Calculated properties

GdKO8S2 (P-1, no. 2) | r2SCAN shifted to the HSE06 gap | RI at 589 nm (vibration direction 24° from b) 1.59 | refractive index at 589 nm in a direction 46° from the a axis 1.60 | refractive index at 589 nm in a direction 47° from the a axis 1.61
silver fluorosilicate (C2/m, no. 12) | r2SCAN shifted to the HSE06 gap | refractive index along the b axis at 589 nm 1.54 | n (λ = 589 nm, E at 13° to c) 1.54 | refractive index at 589 nm in a direction 51° from the a axis 1.56